Calculated properties

compound & symmetry & system & functional & result \\
\hline
InS (indium(II) sulfide) & Fm-3m & on the lattice of InSe & DFT (LDA) & density of states within about 0.2 eV of the Fermi level 0.580 states/eV per atom; mean Fermi velocity 6.763 10⁵ m/s \\
VPtNi & Imm2 & - & RPBE & density of states within about 0.2 eV of the Fermi level 0.840 states/eV per atom; mean Fermi velocity 3.464 10⁵ m/s \\
AuCu & P6$_3$/mmc & - & vdW-DF & density of states within about 0.2 eV of the Fermi level 0.247 states/eV per atom \\
MnP-type platinum monogermanide & - & +1% biaxial strain in the (001) plane & DFT (LDA) & density of states within about 0.2 eV of the Fermi level 0.253 states/eV per atom \\
rock-salt tin antimonide & Fm-3m & - & WC & density of states within about 0.2 eV of the Fermi level 0.484 states/eV per atom; mean Fermi velocity 12.91 10⁵ m/s \\
ReSTe & R3m & - & r²SCAN+rVV10 & density of states within about 0.2 eV of the Fermi level 0.784 states/eV per atom; mean Fermi velocity 3.008 10⁵ m/s \\
BaSrRu2O6 & Imm2 & - & DFT-PBE & density of states within about 0.2 eV of the Fermi level 0.445 states/eV per atom; spin polarisation near the Fermi level -14.59 %; largest spin moment on one atom 1.196 μB \\
NbSe$_2$ (niobium(IV) selenide) & - & free-standing 2D crystal & WC & density of states within about 0.2 eV of the Fermi level 0.934 states/eV per atom \\